Cu6CrHf in P4/mmm, 1/1 superlattice; rMS-RPBEl; density of states within about 0.4 eV of the Fermi level: 0.628 states/eV per atom; spin polarisation near the Fermi level: -3.86 %; largest spin moment on one atom: 3.729 μB
Fe4RbKSe4 in P4/mmm, 1 + 1 superlattice; PBEsol+DMFT; largest lasting moment of a d shell in the paramagnet: 2.631 μB; largest instantaneous moment of a d shell: 2.824 μB
HfTiI5Br in Cm, 1 + 1 superlattice; rev-vdW-DF2+SOC (remark: doubtful: the k-mesh, or the interpolation on it, may be too coarse); net magnetic moment: 0.10 μB/atom
Zn2Sc4SeS in Amm2, 1/1 superlattice; PET-MAD-S 1.6 (machine-learned potential); elastic Debye temperature: 380.4 K
Sn2ZnMgSb4 in I-4, 1/1 superlattice; r2SCAN+D3(BJ); hole mass (harmonic mean over directions): 0.087 m_e
Ir2Ta3Zr3 in R32; r²SCAN; density of states within about 0.4 eV of the Fermi level: 0.770 states/eV per atom
LaAlSe2 in Pm; TPSSh; theoretical band gap: 0.68 eV
Al4PtRh2 in R-3m; LDA (VWN); density of states within about 0.4 eV of the Fermi level: 0.281 states/eV per atom
Hf2SiGeO8 in I-4m2, 1/1 superlattice; HSE; hole mass (harmonic mean over directions): 2.661 m_e
HgCaGe in P6_3/mmc; r2SCAN-L (remark: doubtful); density of states within about 0.4 eV of the Fermi level: 0.198 states/eV per atom
Ge2BiAsSe2 in P2_1/m, 2/2 superlattice; r2SCAN+D3(BJ) (remark: doubtful: the gap is so narrow that the bands may be crossed or inverted); theoretical band gap: 0.07 eV
V4C2SnGe in P-6m2, 1/1 superlattice; vdW-DF3-opt1; density of states within about 0.4 eV of the Fermi level: 0.725 states/eV per atom
TaAs2 in C2/m; LAK; volume: 18.6 Å³/atom
NbSeSH in R3m, 1 + 1 superlattice; LDA; hole mass (harmonic mean over directions): 1.063 m_e
Nb2Ta2C3 in R-3m, 2/2 superlattice; PET-OMat-S (machine-learned potential); bulk modulus: 257 GPa
NbVFe in P4/mmm, 1 + 1 superlattice; SevenNet-0 (machine-learned potential); volume: 13.9 Å³/atom
Zr2Co in I4/mmm; GGA-PBEsol; net magnetic moment: 0.15 μB/atom
AcHFI in R3m; r2SCAN+D3(BJ); density: 6.687 g/cm³; mean distance to the nearest neighbour: 2.688 Å; lattice constant a: 4.238 Å; lattice constant c: 17.91 Å; mean distance from F to its 6 nearest neighbours: 2.587 Å
RhAlK2SeS3 in Cm, 1/1 superlattice; LDA (remark: doubtful: it includes the strain energy of another functional's geometry); formation energy: -1.17 eV/atom
GdErB3C2 in Amm2, 1 + 1 superlattice; r²SCAN; volume: 12.1 Å³/atom
NiPt2PdSi2 in P3m1; MACE-MPA-0 (machine-learned potential); bulk modulus: 163 GPa
Zn2C in Fm-3m; LDA; volume: 10.8 Å³/atom
Pb3NBi in P6_3/mmc; PET-OMAD-S (machine-learned potential); bulk modulus: 45 GPa
ordered Zr0.5Ti0.5Ir3 in Fm-3m, 1/1 superlattice; BEEF-vdW; density of states within about 0.4 eV of the Fermi level: 0.758 states/eV per atom
Ir2LiSi in Fm-3m; SevenNet-0 (machine-learned potential); longitudinal speed of sound in a polycrystal: 4.712 km/s; transverse speed of sound in a polycrystal: 2.145 km/s; elastic Debye temperature: 311.7 K
Ti2Fe3Pt3 in Pmmm; PBEsol+DMFT; largest lasting moment of a d shell in the paramagnet: 1.805 μB; largest instantaneous moment of a d shell: 2.340 μB; mass enhancement of the quasiparticles: 2.961
V4Ta2TiZrGe4 in Pmm2, 2/2 superlattice; r²SCAN; volume: 15.5 Å³/atom
AgZr4 in I4/mmm; HSEsol; theoretical band gap: 0.00 eV
CuLuSi in P6_3/mmc; rMS-RPBEl; density of states within about 0.4 eV of the Fermi level: 0.386 states/eV per atom
In2CuNi5 in R-3m; HSE; volume: 12.9 Å³/atom
CsCl-type WTa; r²SCAN (remark: doubtful: two programs disagree under PBEsol); refractive index at 589 nm: 2.678; extinction coefficient at 589 nm: 2.625; extinction coefficient at 193 nm: 3.738
CrFeCoRu in Pmm2, 4 + 4 superlattice; GGA-PBEsol (remark: doubtful); density: 9.865 g/cm³; mean distance to the nearest neighbour: 2.502 Å; lattice constant a: 3.577 Å; lattice constant b: 3.580 Å; lattice constant c: 14.08 Å; mean distance from Fe to its 12 nearest neighbours: 2.522 Å